Mg2PbP2 [P-3m1, no. 164]
functional: DFT (r2SCAN)
E_form: -0.5 eV atom⁻¹

InPo [Pm-3m]
functional: r2SCAN+rVV10
E_form: 0.0 eV atom⁻¹

NaThS2 [R-3m]
functional: DFT (r2SCAN)
E_form: -1.9 eV atom⁻¹

CaAg2Te2 [P-3m1]
functional: r2SCAN+rVV10
E_form: -0.8 eV atom⁻¹

La4Pt3Si [Pmn21, no. 31]
functional: DFT (r2SCAN)
E_form: -1.1 eV atom⁻¹

Sc7Zr10Ru3 [P1, no. 1]
functional: DFT (r2SCAN)
E_form: -0.1 eV atom⁻¹

La2Ir2In [P4/mbm]
functional: DFT (r2SCAN)
E_form: -0.7 eV atom⁻¹

PrBiO3 [Pnma, no. 62]
functional: DFT (r2SCAN)
E_form: -2.3 eV atom⁻¹

K2SiOTe2 [Cmc21, no. 36]
functional: DFT (r2SCAN)
E_form: -1.5 eV atom⁻¹

Ti2AuBe2 [P4/mbm, no. 127]
functional: DFT (r2SCAN)
E_form: -0.4 eV atom⁻¹

MgWN2 [P63/mmc, no. 194]
functional: DFT (r2SCAN)
E_form: -1.1 eV atom⁻¹

Sr3GeN [Pnma, no. 62]
functional: r2SCAN+rVV10
E_form: -0.7 eV atom⁻¹

CsSm2CuSe4 [Cmcm]
functional: DFT (r2SCAN)
E_form: -1.8 eV atom⁻¹

wurtzite CuI [P63mc]
functional: r2SCAN+rVV10
E_form: -0.2 eV atom⁻¹
observed: CuI (marshite, F-43m): formation enthalpy -67.8 kJ/mol (298 K)

Sb4Te2Se [R-3m]
functional: r2SCAN+rVV10
E_form: -0.1 eV atom⁻¹

ZnSi2O5 [Cmme, no. 67]
functional: DFT (r2SCAN)
E_form: -2.7 eV atom⁻¹